Compound & Space group & Theory & Result \\
\hline
LaPd$_{3}$Si & #99 & r²SCAN & mean Bader charge (La) 1.66 e; mean Bader charge (Pd) -0.76 e; mean Bader charge (Si) 0.62 e \\
SrTiSi$_{2}$O$_{7}$ & #63 & r²SCAN & mean Bader charge (Sr) 1.69 e; mean Bader charge (Ti) 2.28 e; mean Bader charge (Si) 3.34 e; mean Bader charge (O) -1.52 e \\
PbBi6O4(PO4)4 & P-1 & r²SCAN & mean Bader charge (Pb) 1.52 e; mean Bader charge (Bi) 2.06 e; mean Bader charge (P) 3.86 e; mean Bader charge (O) -1.47 e \\
Cs$_{2}$Ag$_{2}$BaI$_{6}$ & #12 & r2SCAN+rVV10 & mean Bader charge (Cs) 0.85 e; mean Bader charge (Ag) 0.32 e; mean Bader charge (Ba) 1.49 e; mean Bader charge (I) -0.64 e \\
NiPd$_{14}$Ga & #38 & r²SCAN & mean Bader charge (Ni) 0.38 e; mean Bader charge (Pd) -0.08 e; mean Bader charge (Ga) 0.70 e \\
Sr2GdMoO6 & P21/c & r2SCAN+U & mean Bader charge (Sr) 1.62 e; mean Bader charge (Gd) 2.11 e; mean Bader charge (Mo) 2.67 e; mean Bader charge (O) -1.33 e \\
Rh$_{2}$TaGa & #139 & r²SCAN & mean Bader charge (Rh) -0.85 e; mean Bader charge (Ta) 1.46 e; mean Bader charge (Ga) 0.24 e \\
MgHfAu6 & C2/m & r²SCAN & mean Bader charge (Mg) 1.65 e; mean Bader charge (Hf) 1.94 e; mean Bader charge (Au) -0.60 e \\
In$_{6}$IBr$_{5}$ & #12 & r2SCAN+rVV10 & mean Bader charge (In) 0.69 e; mean Bader charge (I) -0.61 e; mean Bader charge (Br) -0.71 e \\
Li5VO4F & Cc & r2SCAN+U & mean Bader charge (Li) 0.90 e; mean Bader charge (V) 2.07 e; mean Bader charge (O) -1.41 e; mean Bader charge (F) -0.93 e \\
Ca$_{3}$PuO$_{6}$ & #148 & r2SCAN+U & mean Bader charge (Ca) 1.59 e; mean Bader charge (Pu) 2.64 e; mean Bader charge (O) -1.24 e \\
LiGa(BO$_{3}$)(OH)·H$_{2}$O & #9 & r2SCAN+rVV10 & mean Bader charge (Li) 0.90 e; mean Bader charge (Ga) 1.98 e; mean Bader charge (H) 0.62 e; mean Bader charge (B) 2.43 e; mean Bader charge (O) -1.43 e \\
Zr$_{2}$TiGa$_{2}$ & #71 & r²SCAN & mean Bader charge (Zr) 1.21 e; mean Bader charge (Ti) 0.77 e; mean Bader charge (Ga) -1.59 e \\
CaLa$_{2}$HfO$_{6}$ & #146 & r²SCAN & mean Bader charge (Ca) 1.56 e; mean Bader charge (La) 2.13 e; mean Bader charge (Hf) 2.65 e; mean Bader charge (O) -1.41 e \\
C13H15NO6 & P21 & r2SCAN+rVV10 & mean Bader charge (C) 0.21 e; mean Bader charge (H) 0.18 e; mean Bader charge (O) -0.98 e; mean Bader charge (N) 0.42 e \\
C4H4ClNOS & P21/c & r2SCAN+rVV10 & mean Bader charge (C) 0.40 e; mean Bader charge (H) 0.10 e; mean Bader charge (O) -1.25 e; mean Bader charge (N) -1.32 e; mean Bader charge (S) 0.70 e; mean Bader charge (Cl) -0.14 e \\
Zr6MoRu5 & Cmmm & r²SCAN & mean Bader charge (Zr) 1.47 e; mean Bader charge (Mo) -1.00 e; mean Bader charge (Ru) -1.56 e \\
K$_{3}$Al$_{2}$As$_{3}$ & #11 & r2SCAN+rVV10 & mean Bader charge (K) 0.77 e; mean Bader charge (Al) 2.00 e; mean Bader charge (As) -2.11 e \\
Sc$_{7}$Pd$_{2}$TeSe & #44 & r²SCAN & mean Bader charge (Sc) 1.31 e; mean Bader charge (Pd) -2.91 e; mean Bader charge (Te) -1.63 e; mean Bader charge (Se) -1.72 e \\
YOF & Fddd & r²SCAN & mean Bader charge (Y) 2.29 e; mean Bader charge (O) -1.45 e; mean Bader charge (F) -0.84 e \\
RbKNa2Li12Si4O16 & I4/m & r²SCAN & mean Bader charge (Rb) 0.85 e; mean Bader charge (K) 0.82 e; mean Bader charge (Na) 0.87 e; mean Bader charge (Li) 0.89 e; mean Bader charge (Si) 3.29 e; mean Bader charge (O) -1.70 e \\
Pb$_{3}$SnI$_{2}$Br$_{6}$ & #12 & r2SCAN+rVV10 & mean Bader charge (Pb) 1.14 e; mean Bader charge (Sn) 1.21 e; mean Bader charge (I) -0.49 e; mean Bader charge (Br) -0.61 e \\
LaMg$_{9}$Rh$_{2}$ & #141 & r²SCAN & mean Bader charge (La) 1.22 e; mean Bader charge (Mg) 1.03 e; mean Bader charge (Rh) -5.24 e \\
Sr$_{2}$CaPt$_{4}$Sb$_{3}$ & #115 & r²SCAN & mean Bader charge (Sr) 1.44 e; mean Bader charge (Ca) 1.33 e; mean Bader charge (Pt) -1.16 e; mean Bader charge (Sb) 0.14 e \\
Ba$_{5}$Tm$_{8}$Zn$_{4}$O$_{21}$ & #87 & r²SCAN & mean Bader charge (Ba) 1.53 e; mean Bader charge (Tm) 2.16 e; mean Bader charge (Zn) 1.24 e; mean Bader charge (O) -1.42 e \\
ZrTe$_{5}$ & #8 & r2SCAN+rVV10 & mean Bader charge (Zr) 1.69 e; mean Bader charge (Te) -0.34 e \\
ZrTi2Co2 & Cmc21 & r²SCAN & mean Bader charge (Zr) 1.42 e; mean Bader charge (Ti) 1.14 e; mean Bader charge (Co) -1.85 e \\
Zr11Co4Zn9 & Cmmm & r²SCAN & mean Bader charge (Zr) 1.24 e; mean Bader charge (Co) -1.44 e; mean Bader charge (Zn) -0.87 e \\
CuPtGaO$_{4}$ & #74 & r2SCAN+U & mean Bader charge (Cu) 0.79 e; mean Bader charge (Pt) 1.54 e; mean Bader charge (Ga) 1.97 e; mean Bader charge (O) -1.07 e \\
MgCo$_{4}$O$_{8}$ & #12 & r2SCAN+U & mean Bader charge (Mg) 1.77 e; mean Bader charge (Co) 1.58 e; mean Bader charge (O) -1.01 e \\
Pb$_{3}$SbBr$_{3}$ & #11 & r2SCAN+rVV10 & mean Bader charge (Pb) 0.89 e; mean Bader charge (Sb) -0.77 e; mean Bader charge (Br) -0.63 e \\
C$_{33}$H$_{24}$N$_{4}$ & #1 & r2SCAN+rVV10 & mean Bader charge (C) 0.11 e; mean Bader charge (H) 0.06 e; mean Bader charge (N) -1.28 e \\